Within HSE06+BSE, Rb2CuAuC4 (P4/mmm) (1 + 1 superlattice) (remark: doubtful: differences from other cells or methods may come from unequal k-meshes, smearings or other settings) is found to have an E_b (lowest direct exciton) of 1.044 eV, a lowest dipole-allowed exciton energy of 2.248 eV and a strong-absorption onset (α = 10 μm⁻¹) of 2.059 eV.
tetragonal YNbO₄ (I4₁/a) was studied in HSE06+BSE, where its E_b (lowest direct exciton) equals 0.951 eV, its lowest dipole-allowed exciton energy equals 4.892 eV, its strong-absorption onset (α = 10 μm⁻¹) equals 5.127 eV, its R at 589 nm equals 14.11 % and its refractive index at a wavelength of 589 nm equals 2.203.